{"compound": "Y4PdAg2Ga", "space_group": "R-3m", "system": "Cd substituting for Ga, 1 in 4", "method": "N12", "density of states within about 0.4 eV of the Fermi energy [states/eV per atom]": 0.722}
{"compound": "W₂Ru₂CuNi₃", "space_group": "Fmmm, orthorhombic", "method": "GGA-PBEsol", "polycrystalline P-wave velocity [km/s]": 5.711, "shear sound speed (polycrystalline) [km/s]": 2.959, "Debye temperature (elastic) [K]": 424.6}
{"compound": "CaLa3Se4", "space_group": "Pm-3m", "system": "neutral La-on-Ca antisite, 32-atom cell", "method": "LDA", "density of states within about 0.4 eV of the Fermi energy [states/eV per atom]": 0.453}
{"compound": "ReSeTe", "system": "two-dimensional (2D) nanosheet", "method": "HISS+SOC", "conduction band minimum below the vacuum level [eV]": 3.7}